formula, system, theory, remark, mean ICOHP of the intact back bonds to Si before the modification (surface Si bonded to 1 F of the added atoms) [eV], mean ICOHP of the intact back bonds to Si after the modification (surface Si bonded to 1 F of the added atoms) [eV]
Si(100)-(2×1):Br (one Br on each dimer atom) with 1.7 Br per nm² replaced by F, A = 1.18 nm² per surface cell, r2SCAN+rVV10, from a provisional projection, -5.28, -5.45